When near-interfacial V_O defect with one N atom added, a-Al$_{2}$O$_{3}$ on a-InGaZnO$_{4}$ (0.7 Å into the amorphous InGaZnO4 from interface 2) is calculated with HSE (remark: one site in one model; the passivant doesn't stay bonded at the defect; this method missed its lab check), the Fermi-contact term A$_{iso}$ for N-14, atom of highest spin density, q = +4 is 38.3 MHz. We ran r2SCAN+rVV10 on the reaction In-O + HF → In-F + H-O of one molecule with one In-O bond in InGaZnO$_{4}$ (amorphous) (at one 2.1 Å bond picked for a low product, with the attacked In bonded to 5 O, and the leaving O to 2 In and 2 Zn at angles of 101°, 119° and 128° to the bond, in the product) (remark: a learned potential made the glass; the molecule falls apart with no barrier; the attacked bond doesn't fully break) and found that its Bader effective charge of the In being attacked is 1.98 e, its Bader charge of the leaving oxygen is -1.28 e, its atoms-in-molecules (AIM) net charge of the molecule's fluorine is -0.82 e and its q$_{Bader}$(transferred H) is 0.62 e. We ran B2GP-PLYP-D3(BJ)//ωB97X-D3(BJ) on the gas-phase dissociation Mg(OH)(acac) → Mg(OH) + acac (acac: acetylacetonato) (remark: not checked against measurements) and found that its ΔE$_{diss}$(0 K) is 5.25 eV. When the reaction Al(NH2)* + F* + NH3(g) → Al(NH2)2* + HF(g) at a top Al atom (originally bonded to 6 F) on six-coordinate site of α-AlF$_{3}$(01-12) (1.92 nm² cell) is calculated with r2SCAN+rVV10 (remark: not checked against measurements), the ΔE$_{rxn}$ for the ligand-uptake step is 0.57 eV. When the band of the antisymmetric Si-H stretch of SiH2 bonded to Cl and Si (one mode per cell) at the reacting site after the step SiH2Cl2(g) → SiH2Cl* + Cl* (at two neighbouring top atoms (bare Si and bare Si)) on otherwise H-passivated (111) surface of Si (1.2 nm² cell) is calculated with r2SCAN+rVV10 (remark: the product may have lower forms), the avg. bond length (stretching bonds) is 1.482 Å and the Cartesian force constant of the bonded pair projected onto the bond axis is 17.0 eV/Å². When a vanadium atom occupying a magnesium lattice site in MgO (charge +1, spin 1, about D4h symmetry, nucleus: O with 1 V at 2.08 Å and 5 Mg at 2.11 to 2.14 Å, 2.08 Å from the atom with the most spin, mean of 2 alike) is calculated with HSE, the ¹⁷O HFC principal value A$_{ii}$ (lowest in magnitude) is -0.80 MHz, the principal component of A(¹⁷O) with the second-largest magnitude is -0.80 MHz, the ¹⁷O principal hyperfine coupling constant (largest in magnitude) is 4.36 MHz and the core-polarization contribution to the ¹⁷O isotropic hyperfine coupling constant is 1.49 MHz. When an In atom (bonded to 6 O at 2.12 to 2.37 Å) in amorphous indium gallium oxide with an atomic In:Ga ratio of 3:1 (defect-free, quenched sample 8) is calculated with HSE06 on r2SCAN geometries (remark: such values missed their lab check, which had only other elements; a learned potential made the glass), the ¹¹⁵In nuclear quadrupole coupling constant (C_Q) is -141 MHz. We ran ωB97M-V/SMD//B3LYP-D4 on the aqueous cleavage of the Ge-Si bond of GeH(OH)2-SiH3 (a cluster model of SiGe) by OH⁻ with N(CH3)4⁺ (3 further explicit waters, etchant at 1 mol/L, its parts already together, associative path) (remark: this method missed its lab check; the change with temperature is unreliable; ωB97M-V's barriers for Ge and SiGe are far above those from measured etch rates) and found that its Gibbs free energy barrier at 80 °C (largest rise from the reactants or any preceding minimum) is 82.4 kJ mol⁻¹ and its log10 of the reaction rate per bond in 1/s from the Eyring equation at 80 °C with the preassociated etchant complex at 1 M is 0.7. When an O atom (bonded to 1 In, 1 Ga and 2 Zn; 3.32 Å from the defect) at interstitial H (charge -1; as H on metal; nearest metals In at 1.8 Å, Ga at 2.5 Å, Zn at 2.7 Å, In at 3.0 Å and Ga at 3.1 Å) in amorphous In-Ga-Zn oxide (In:Ga:Zn = 3:2:1) is calculated with HSE06 on r2SCAN geometries (remark: such values missed their lab check; a learned potential made the glass; usually not the lowest form at this charge), the ¹⁷O NMR quadrupolar coupling parameter C_Q is 3.08 MHz. When the $\mathrm{Mn_{Al}}$ defect in AlN (charge -1, spin 5/2, about C3v symmetry, nucleus: Al with 4 N at 1.84 to 1.91 Å, 3.08 Å from the atom with the most spin, mean of 3 alike) is calculated with HSE (remark: the isotropic part lacks core polarization), the ²⁷Al isotropic hyperfine coupling constant is 1.85 MHz and the ²⁷Al anisotropic hyperfine constant b (A∥ = a + 2b) is 0.60 MHz. When one Mg atom filling a single Si vacancy 5.4 Å beneath the Sc-terminated (010) facet of ScSi (axes c < a < b) is calculated with rev-vdW-DF2, the z(Mg) − z(top atoms of clean surface) is -5.23 Å, the Mg off-centering distance is 0.16 Å, the shortest Mg–Si distance is 2.56 Å, the shortest Mg–Sc distance is 2.82 Å, the net Bader charge of Mg is 0.39 e and the maximum host-atom displacement is 0.22 Å. When an additional phosphorus atom in the amorphous W$_{4}$N matrix (relaxed from the largest voids, mean over sites) is calculated with r²SCAN (remark: a learned potential made the glass), the net Bader charge on P in the relaxed resting position is -1.10 e, the V$_{B}$(P), relaxed site is 14.8 Å^3, the local moment on the P atom at its resting site is 0 μ_B and the nearest-neighbor distance of P in the relaxed structure is 2.35 Å. We ran r2SCAN+rVV10 on the band of the antisymmetric In-C stretch of CH3 bonded to In (one mode per cell) at the reacting site after the step O-H* + InMe3 → O-InMe2* + CH4 on (-111) facet of monoclinic HfO$_{2}$ hydroxylated to 2.3 terminal and 2.3 bridging OH sites per nm² (1.3 nm² cell) (remark: such values missed their lab check in r2SCAN+rVV10; noisy force constants; the product may have lower forms) and found that its harmonic vibrational frequency is 523 cm^-1 and its harmonic band position after H → D exchange is 485 cm^-1. When O_i at the 30° P-core Shockley partial in InP in No. 216 (Burgers vector 1/6⟨112⟩, line along ⟨110⟩, glide plane (111), core structure: glide set, with its core atoms paired along the line, one defect per 16.7 Å of line) is calculated with HSE06 on r2SCAN geometries (remark: the same calculation in r2SCAN missed its lab check in Si), the defect–dislocation binding energy at E$_{F}$ = E$_{V}$ + 0.55 eV, positive for attraction is 0.87 eV and the defect–dislocation binding energy at E$_{F}$ = E$_{V}$ + 1.29 eV, positive for attraction is 1.25 eV. We ran transition-state theory on r2SCAN+rVV10 with PBEsol's prefactor on an isolated Co adatom on Cu(100) whose top layer contains Ru at a fraction of 1/4 (remark: not checked against measurements; the program warned about an electronic state; the slab's magnetism may be an artefact; the added element's arrangement is assumed) and found that its adatom hop rate per path along the easy diffusion direction at 25 °C is 4.0 s⁻¹, its adatom hop rate per path along the easy diffusion direction at 100 °C is 1100 s⁻¹, its adatom hop rate per path along the easy diffusion direction at 250 °C is 620000 s⁻¹ and its adatom hop rate per path along the easy diffusion direction at 400 °C is 2.1e+07 s⁻¹. When the reaction Ru(Me-amd)2(CO)2* → Ru(Me-amd)(CO)2* + Me-amd* on Ru(10-15) precovered with 5.9 O per nm² (1.69 nm² cell, Me-amd: N,N'-dimethylacetamidinate) is calculated with harmonic transition-state theory on optB88-vdW//rev-vdW-DF2 (remark: the same calculation in rev-vdW-DF2 missed its lab check on clean surfaces' barriers; the layer rearranges into a higher form than its reference, and a lower one may exist; the search may have missed a lower arrangement of the layer; may be too fast, as any rise to the separated fragments isn't counted), the log10 of the forward rate constant in s⁻¹ at 200 °C is 12.2, the log10 of the forward rate constant in s⁻¹ at 300 °C is 12.3, the log10 of the forward rate constant in s⁻¹ at 400 °C is 12.3 and the log10(reaction probability per collision from the gas) at 300 °C, site blocking by the layer ignored is 0.0.